DFT results

DFT (PBEsol) predicts that a silver-for-iridium substitution in LaIrSi₃ (I4mm) (1 out of 5) has a substitution energy of 2.53 eV.

rev-vdW-DF2 gives a niobium-for-tungsten substitution in WMoSe₂Te₂ (P6̄m2) (1 out of 4) a substitution energy of -1.25 eV.

LAK gives a phosphorus-for-carbon substitution (site 1 of 2) in Si₂CGe (P3m1) (1 out of 8) (remark: doubtful: it includes the strain energy of another functional's geometry) a substitution energy of -0.56 eV.

PBE+rVV10L predicts that an arsenic-for-selenium substitution in MoReS₃Se (P3m1) (1 out of 4) (remark: doubtful: it includes the strain energy of another functional's geometry) has a substitution energy of -0.39 eV.

r2SCAN meta-GGA predicts that Ag substituting for Zn in Cd3ZnS2Se2 (P3m1) (1 in 4) has a substitution energy of 1.97 eV.

DFT (PBE) gives an indium-for-silver substitution in KMo₂AgC₂ (P6̄m2) (1 out of 4) a substitution energy of -0.97 eV.

PBE+D4 predicts that I substituting for S (site 2 of 3) in Cd4Zn2S3Se3 (P3m1) (1 in 9) (remark: doubtful: it includes the strain energy of another functional's geometry) has a substitution energy of 1.20 eV.

PBE+D3 predicts that an indium-for-cadmium substitution in Cu₂CdSiSe₄ (I4̄) (1 out of 4) (remark: doubtful: it includes the strain energy of another functional's geometry) has a substitution energy of 0.92 eV.

SevenNet-l3i5 (machine-learned potential) predicts that a boron-for-nitrogen substitution (next to 2 Nb and 4 Ti) in Ti₂Nb₂CN₃ (I4/mmm) (1 out of 12) has a substitution energy of 2.02 eV.

rev-vdW-DF2 predicts that a vanadium-for-hafnium substitution in WHfSTe₃ (P3m1) (1 out of 4) has a substitution energy of 1.45 eV.

DFT (PBEsol) predicts that a zinc-for-aluminum substitution in A15 Nb₃Al (1 out of 8) has a substitution energy of 0.77 eV.

RPBE gives W substituting for Nb in NbMo3N4 (P-6m2) (1 in 4) (remark: doubtful: it includes the strain energy of another functional's geometry) a substitution energy of 1.43 eV.

DFT (PBE) predicts that Ge substituting for Sn in HfSnSi2O8 (I-4m2) (1 in 4) has a substitution energy of 1.73 eV.

PET-OMat-S (machine-learned potential) predicts that Ta substituting for Zr (site 1 of 2) in Zr4WC5 (R-3m) (1 in 16) has a substitution energy of 0.48 eV.

DFT-LDA predicts that a bismuth-for-niobium substitution in Nb₂CN (R3̄m) (1 out of 14) has a substitution energy of 6.81 eV.

DFT (PBEsol) gives an aluminum-for-cadmium substitution in CdSnSb₂ (I4̄2d) (+0.75% biaxial strain in the (001) plane, 1/8 doping) a substitution energy of 0.06 eV.